DFT results

- the aqueous conversion of [CuBr(H2O)3] (distorted tetrahedral, singlet) to [CuBr(H2O)] (linear, singlet), balanced by liquid water: r2SCAN-D4/SMD//B3LYP-D4 with no outer waters (remark: not checked against measurements) standard Gibbs energy change at 25 °C -11.6 kJ/mol
- isolated neutral As–Au atom pair, lowest electronic state found, head-on collision, by centre-of-mass energy: scalar-relativistic CCSD(T) (remark: not checked against measurements) internuclear separation at closest approach for E = 1000 eV 0.685 Å, internuclear separation at closest approach for E = 3000 eV 0.505 Å
- amorphous WO3 with 4.1 OH per nm² (a model of tungsten's native oxide), carrying the product of O-H* + MoO2Cl2 → O-MoO2Cl* + HCl, reaction MoO2Cl* + H2 → (MoO2Cl·H2)* (with its H-H bond parted), 1.46 nm² cell: rev-vdW-DF2//r2SCAN+rVV10 (remark: not checked against measurements; a spin crossing wasn't calculated; one patch of a glass that a learned potential made; the path was followed in a higher electronic state; the precursor's own reaction is doubtful) activation energy E_a referenced to the adsorbed state 1.68 eV, transition-state energy relative to the separated reactants 1.65 eV
- a-Si3N4 surface bearing 4.3 NH2 groups and 4.3 NH groups per nm², reaction N-H* + Hf(MeCp)2Me(OMe) → N-Hf(MeCp)2Me* + MeOH (Hf(MeCp)2Me(OMe) = methoxo(methyl)bis(methylcyclopentadienyl)hafnium) at a full inhibitor layer of acetic acid (bound by AcOH + NH2* → C2H3O2* + NH3; 4.3 per nm²), less one molecule per cell,, 1.16 nm² cell: ωB97M-V//r2SCAN+rVV10 (remark: not checked against measurements; a spectator ligand has slipped on or left its metal; its edge-sharing tetrahedra may be unusually reactive; one patch of a glass that a learned potential made; the slab has a lower form) transition-state energy relative to the separated reactants 1.30 eV, activation energy E_a referenced to the adsorbed state 2.51 eV, shift of the transition-state energy by the inhibitor, inhibited less uninhibited surface, each at its best site 1.47 eV, ΔE_rxn (separated reactants → adsorbed products) 0.83 eV, E(separated products) − E(separated reactants) 1.39 eV
- gaseous RuH2F, name: fluorodihydridoruthenium: ωB97M-V//ωB97X-D3(BJ) (remark: not checked against measurements) vertical detachment energy (VDE) of the anion 2.06 eV
- Si–Si bond cleavage in Si(SiH3)2(OH)-SiH3 (a cluster model of silicon) via acid hydrolysis with aqueous H3O⁺, 3 further explicit waters, etchant at 1 mol/L, direct path with no adduct: B3LYP-D4/C-PCM (remark: this method missed its lab check; probably too high, as the hydronium must stay beside the bond) ΔG at 25 °C from the lower to the upper of the two points defining the ωB97M-V barrier 168.4 kJ/mol
- gaseous CFCl2I, name: dichlorofluoroiodomethane: ωB97M-V//ωB97X-D3(BJ) (remark: not checked against measurements) electron affinity (vertical) 0.39 eV, adiabatic electron affinity (EA_a) 1.57 eV, vertical detachment energy (VDE) of the anion 2.81 eV
- β-Ga2O3 (C2/m) with 5.56% S occupancy of the O sublattice (N_S = 3.2×10²¹ cm⁻³), periodic array of neutral dopants, site beside 3 Ga (1 of them tetrahedral), at the undoped r2SCAN lattice, no spin-orbit coupling: r²SCAN (remark: not checked against measurements; the valence band edge is ill-defined) valence band edge shift due to doping (lowest split component) -0.252 eV, spectral weight carried by the lowest component of the split valence band maximum 40 %, E_v(doped) − E_v(undoped) for the second-lowest sublevel of the split edge -0.177 eV, spectral weight of the second-lowest sublevel of the split valence band edge 9 %, shift on doping of the third-lowest level into which the valence band edge splits 0.650 eV, spectral weight of the third-lowest level into which the valence band edge splits 37 %
- wurtzite ZnO (P63mc), Ga on Zn's site, charge +1, no free-carrier scattering, 1e20 defects/cm³, 300 K, relaxation-time approximation: HSE06 (partly with r2SCAN force constants) + T-matrix and Boltzmann transport (remark: the same calculation in r2SCAN missed its lab check on dopants that give free carriers; the defect's scattering is probably a little low) frequency at which the cumulative κ_L reaches 50% of its total 2.1 THz, mean free path below which phonons carry 50% of the heat 170 nm
- gas-phase dissociative ionization e⁻ + dmap → (CH3)2NCH2CHCH3⁺ (rearranged) + O + 2 e⁻, parent molecule: 1-dimethylamino-2-propoxyl radical: r2SCAN-D4//ωB97X-D3(BJ) (remark: not checked against measurements) thermochemical threshold E_th(0 K) 9.17 eV
- wurtzite-structure Al0.75Sc0.25N with 12.5% cation-site occupancy by titanium and 4.17% charge-compensating metal-site vacancies, stress-free, one quasi-random Al28Sc12Ti6N48 cell, single domain: r2SCAN+rVV10 (remark: this method missed its lab check; functionals disagree widely) effective thin-film piezoelectric constant d33,f, clamped in plane, along c 24.05 pm/V
- an O vacancy near the interface of amorphous Al2O3 on amorphous InGaZnO4, 2.0 Å into the amorphous Al2O3 from interface 2, total charge +1, reaction: H in the O vacancy → the vacancy + H on a nearby anion: HISS + transition-state theory with a kT/h prefactor (remark: one path at one site in one model; an end point may not be fully relaxed; not checked against measurements) log10 of the forward rate constant (s⁻¹) from the ZPE-corrected barrier at 125 °C -23.7, log10 of the forward rate constant (s⁻¹) from the ZPE-corrected barrier at 400 °C -8.5, log10 of the ZPE-corrected reverse rate constant in s⁻¹ at 125 °C 6.9, log10 of the ZPE-corrected reverse rate constant in s⁻¹ at 400 °C 9.6